anatase TiO₂(001), initially without adsorbates, modified by swapping 5.5 O per square nanometre for 2 F apiece, removal of one surface atom as TiF4(g), lateral cell area of 1.28 nm² by RPBE//r2SCAN+rVV10 (remark: not checked against measurements; an upper bound; the starting surface has a lower form) → removal energy at the easiest site found, with any ligands taken from the surface 0.88 eV
bare GaN(101̄0) following chlorine adsorption, 4.1 × 10¹⁴ cm⁻² Cl added, removal of one surface atom as GaCl3(g), lateral cell area of 0.99 nm² by r2SCAN+rVV10 (remark: not checked against measurements; an upper bound) → removal energy at the easiest site found, with any ligands taken from the surface 5.90 eV
initially clean Pd(111) after adsorption of 11.4 Cl atoms per nm², removal of one surface atom as PdCl2(g), lateral cell area of 0.79 nm² by RPBE//r2SCAN+rVV10 (remark: not checked against measurements; a rebuilt layer, which a real surface needn't reach; an upper bound; its electronic state is in doubt; r2SCAN+rVV10's magnetism here may be an artefact) → removal energy at the easiest site found, with any ligands taken from the surface 1.45 eV
initially bare Si0.5Ge0.5(100), with buckled dimers (p(2×2)), after adsorbing 1.6 O per nm², removal of one surface atom as Si(g), 1.23 nm² cell by HSE06//r2SCAN+rVV10 (remark: not checked against measurements; a rebuilt layer, which a real surface needn't reach; an upper bound; one random arrangement of the alloy) → removal energy at the easiest site found, with any ligands taken from the surface 6.22 eV
AlN(0001) surface precovered with 3/4 ML OH and 1/4 ML H₂O atop Al, with 6.0 HCl per nm² then adsorbed, removal of one surface atom as AlCl3(g), lateral cell area of 1.00 nm² by RPBE//r2SCAN+rVV10 (remark: not checked against measurements; a rebuilt layer, which a real surface needn't reach; an upper bound; the polar slab has an unscreened field; the starting surface has a lower form) → removal energy at the easiest site found, with any ligands taken from the surface 1.39 eV
I/Si(111), coverage 5.2 I nm⁻², adsorbed on the clean 2×2 adatom/rest-atom reconstruction, removal of one surface atom as SiI2(g), lateral cell area of 1.53 nm² by rev-vdW-DF2//r2SCAN+rVV10 (remark: not checked against measurements; a rebuilt layer, which a real surface needn't reach; an upper bound) → removal energy at the easiest site found, with any ligands taken from the surface 3.60 eV
initially clean Rh(111) after adsorption of 4.0 N atoms per nm², removal of one surface atom as Rh(g), lateral cell area of 0.75 nm² by r2SCAN+rVV10 (remark: not checked against measurements; an upper bound; its electronic state is in doubt; r2SCAN+rVV10's magnetism here may be an artefact) → removal energy at the easiest site found, with any ligands taken from the surface 6.81 eV
H-capped Ge(100)-(2×1) dimer surface, one H per dimer atom, after Cl substitution of 4.7 H per square nanometre, removal of one surface atom as GeCl2(g), lateral cell area of 1.28 nm² by HSE06//r2SCAN+rVV10 (remark: not checked against measurements; an upper bound) → removal energy at the easiest site found, with any ligands taken from the surface 3.35 eV
H-terminated diamond(100)-(2×1), one H per dimer atom, after adsorption of 1.0 HCl per nm², removal of one surface atom as CH2(g), lateral cell area of 1.01 nm² by r2SCAN+rVV10 (remark: not checked against measurements; a rebuilt layer, which a real surface needn't reach; an upper bound) → removal energy at the easiest site found, with any ligands taken from the surface 5.92 eV
initially clean TiO₂-terminated tetragonal SrTiO₃(001) slab with 9.9 HF per square nanometre adsorbed, removal of one surface atom as TiF4(g), lateral cell area of 1.21 nm² by rev-vdW-DF2//r2SCAN+rVV10 (remark: not checked against measurements; a rebuilt layer, which a real surface needn't reach; an upper bound) → removal energy at the easiest site found, with any ligands taken from the surface 3.96 eV
F- and NH-bearing amorphous Si₃N₄, restructured, with 6.9 HF/nm² adsorbed, removal of one surface atom as NH3(g), lateral cell area of 1.16 nm² by HSE06//r2SCAN+rVV10 (remark: not checked against measurements; a rebuilt layer, which a real surface needn't reach; an upper bound; one patch of a glass that a learned potential made) → removal energy at the easiest site found, with any ligands taken from the surface 0.34 eV
bare InP(110) following bromine adsorption, 2.7 × 10¹⁴ cm⁻² Br added, removal of one surface atom as PBr3(g), lateral cell area of 1.47 nm² by r2SCAN+rVV10 (remark: not checked against measurements; a rebuilt layer, which a real surface needn't reach; an upper bound) → removal energy at the easiest site found, with any ligands taken from the surface 4.75 eV
rearranged form of fluorinated α-Al2O3(1-102), with terminal F and bridging F, after adsorbing 6.6 HF per nm², removal of one surface atom as H2O(g), lateral cell area of 1.22 nm² by RPBE//r2SCAN+rVV10 (remark: not checked against measurements; a rebuilt layer, which a real surface needn't reach; an upper bound) → removal energy at the easiest site found, with any ligands taken from the surface 1.43 eV
Ir(111)-O(2×2) at θ_O = 1/4 ML in fcc sites, after 7.9 nm⁻² of F adsorb, removal of one surface atom as IrF4(g), lateral cell area of 1.02 nm² by RPBE//r2SCAN+rVV10 (remark: not checked against measurements; a rebuilt layer, which a real surface needn't reach; an upper bound) → removal energy at the easiest site found, with any ligands taken from the surface 2.64 eV
NH₂-functionalized reconstructed α-cristobalite SiO₂(101) after adsorbing 1.2 HCl per square nanometre, removal of one surface atom as H2O(g), lateral cell area of 1.63 nm² by r2SCAN+rVV10 (remark: not checked against measurements; an upper bound; the surface is metastable, as it has a lower form) → removal energy at the easiest site found, with any ligands taken from the surface 4.16 eV
initially clean Al(100) after adsorption of 9.4 I atoms per nm², removal of one surface atom as AlI2(g), lateral cell area of 1.27 nm² by rev-vdW-DF2//r2SCAN+rVV10 (remark: not checked against measurements; a rebuilt layer, which a real surface needn't reach; an upper bound) → removal energy at the easiest site found, with any ligands taken from the surface 2.27 eV
initially clean Co(0001) after adsorption of 14.3 H atoms per nm², removal of one surface atom as Co(g), lateral cell area of 0.63 nm² by RPBE//r2SCAN+rVV10 (remark: not checked against measurements; an upper bound) → removal energy at the easiest site found, with any ligands taken from the surface 5.55 eV
bare HfN(100) following fluorine adsorption, 29.4 × 10¹⁴ cm⁻² F added, removal of one surface atom as NF3(g), lateral cell area of 0.81 nm² by RPBE//r2SCAN+rVV10 (remark: not checked against measurements; a rebuilt layer, which a real surface needn't reach; an upper bound; its electronic state is in doubt; the slab may be too thin) → removal energy at the easiest site found, with any ligands taken from the surface 10.39 eV
initially bare GaAs(110), after adsorbing 4.4 F per nm², removal of one surface atom as GaF3(g), 1.35 nm² cell by HSE06//r2SCAN+rVV10 (remark: not checked against measurements; a rebuilt layer, which a real surface needn't reach; an upper bound) → removal energy at the easiest site found, with any ligands taken from the surface 3.07 eV
initially clean Ru(101̄0) after adsorption of 6.5 Br atoms per nm², removal of one surface atom as Ru(g), lateral cell area of 0.92 nm² by RPBE//r2SCAN+rVV10 (remark: not checked against measurements; an upper bound; its electronic state is in doubt; r2SCAN+rVV10's magnetism here may be an artefact) → removal energy at the easiest site found, with any ligands taken from the surface 6.35 eV
fluorinated MgO(111) with 13.1 bridging fluorine atoms per nm², after uptake of 6.6 HF per nm², removal of one surface atom as H2O(g), lateral cell area of 0.92 nm² by rev-vdW-DF2//r2SCAN+rVV10 (remark: not checked against measurements; a rebuilt layer, which a real surface needn't reach; an upper bound) → removal energy at the easiest site found, with any ligands taken from the surface 1.12 eV
initially bare hexagonal La2O3(0001), after replacing 5.8 O per nm² by 2 F each, removal of one surface atom as LaF3(g), 1.20 nm² cell by RPBE//r2SCAN+rVV10 (remark: not checked against measurements; a rebuilt layer, which a real surface needn't reach; an upper bound; the slab may be too thin) → removal energy at the easiest site found, with any ligands taken from the surface 4.85 eV
rearranged form of bare C54-TiSi₂(001), after adsorbing 11.5 S per nm², removal of one surface atom as SiS(g), lateral cell area of 1.57 nm² by r2SCAN+rVV10 (remark: not checked against measurements; a rebuilt layer, which a real surface needn't reach; an upper bound) → removal energy at the easiest site found, with any ligands taken from the surface 3.16 eV
initially clean Au(100) after adsorption of 23.8 F atoms per nm², removal of one surface atom as AuF2(g), lateral cell area of 1.34 nm² by rev-vdW-DF2//r2SCAN+rVV10 (remark: not checked against measurements; a rebuilt layer, which a real surface needn't reach; an upper bound) → removal energy at the easiest site found, with any ligands taken from the surface 2.06 eV